DFT results

| crystal | symmetry | system | functional | remark | calculated maximum bandgap in the neighbourhood of the Fermi energy [eV] | calculated HOMO-LUMO gap [eV] |
|---|---|---|---|---|---|---|
| tetragonal MgCu₂O₄ | I4₁/amd, #141 | neutral Hᵢ defect, 28-atom cell | N12 | doubtful: the moment doesn't fit the electron count, so bands are partly filled on this k-mesh | 0.285 | 0.000 |
| monoclinic PZT 50/50 | Cm, #8 | - | DFT (r2SCAN) | - | 3.202 | 3.202 |
| monoclinic Cd₃HgSe₂Te₂ | Cm, #8 | S_Te defect (next to 2 Cd and 2 Hg), 1 in 8 | HSEsol | - | 0.740 | 0.740 |
| YSc4AlN6 | Pmmm | - | evGW@r2SCAN | - | 1.153 | 1.153 |